Calculated properties

r2SCAN+rVV10 predicts that a loss peak (mostly the C-C stretch of CH3 bonded to C) in the infrared difference spectrum (after less before, reacting groups only, field normal to the surface, 20 cm-1 line width) of the step (O)2Hf(NEtMe)2* + H2O → (O)2Hf(NEtMe)(OH)* + HNEtMe (earlier: Hf(NEtMe)4 binds at O-H and loses NEtMe as HNEtMe, then the grafted group loses NEtMe as HNEtMe to another O-H) on SiO2 (amorphous, surface OH: 4.1 nm⁻²) (1.5 nm² surface cell) (remark: not checked against measurements; one small patch, and a learned potential made the glass; the product may have lower forms) has an integrated IR intensity of a single line as high as the loss peak, per cell of 180 km/mol.
r2SCAN+rVV10 predicts that a loss peak (mostly the Ge-H stretch of GeH bonded to Ge and two Si) in the infrared difference spectrum (after less before, reacting groups only, field normal to the surface, 20 cm-1 line width) of the step CH3* + H* → CH4(g) (at two bonded surface atoms (Ge-CH3 and Ge-H)) on Si(110) surface with all other sites capped by H (1.3 nm² surface cell) (remark: not checked against measurements; the product may have lower forms) has an integrated IR intensity of a single line as high as the loss peak, per cell of 17 km/mol.
r2SCAN+rVV10 gives a loss peak (mostly the antisymmetric N-H stretch of NH2 bonded to two Hf) in the infrared difference spectrum (after less before, reacting groups only, field normal to the surface, 20 cm-1 line width) of the step N-H* + HfCl4 → N-HfCl3* + HCl on aminated monoclinic HfO2(001) with 3.8 bridging NH2 and 3.8 bridging OH per square nanometre (1.1 nm² surface cell) (remark: not checked against measurements; the product may have lower forms) an integrated IR intensity of a single line as high as the loss peak, per cell of 3.8 km/mol.
r2SCAN+rVV10 gives a loss peak (mostly the umbrella of CH3 bonded to Mo and Si) in the infrared difference spectrum (after less before, reacting groups only, field normal to the surface, 20 cm-1 line width) of the step F* + SiMe3* → SiMe3F (earlier: SiMe3F dissociates at its bond to F) on bare molybdenum (110) substrate (1.1 nm² surface cell) (remark: not checked against measurements; the product may have lower forms) an integrated IR intensity of a single line as high as the loss peak, per cell of 2.4 km/mol.
r2SCAN+rVV10 gives a loss peak (mostly the scissor of NH2 bonded to Si; the higher in wavenumber of 2 such) in the infrared difference spectrum (after less before, reacting groups only, field normal to the surface, 20 cm-1 line width) of the step N-H* + Hf(NMe2)4 → N-Hf(NMe2)3* + HNMe2 on amorphous Si3N4 with 4.3 NH2 and 4.3 NH per nm² (1.2 nm² cell) (remark: not checked against measurements; one small patch, and a learned potential made the glass; the product may have lower forms) an integrated IR intensity of a single line as high as the loss peak, per cell of 27 km/mol.
r2SCAN+rVV10 gives a loss peak (mostly the antisymmetric C-H stretch of CH3 bonded to C) in the infrared difference spectrum (after less before, reacting groups only, field normal to the surface, 20 cm-1 line width) of the step O-H* + O-ZnEt* → (O)2Zn* + C2H6 (earlier: ZnEt2 binds at O-H and loses Et as C2H6) on InGaZnO4 (amorphous, surface OH: 6.9 nm⁻²) (1.2 nm² surface cell) (remark: not checked against measurements; one small patch, and a learned potential made the glass; the product may have lower forms) an integrated IR intensity of a single line as high as the loss peak, per cell of 35 km/mol.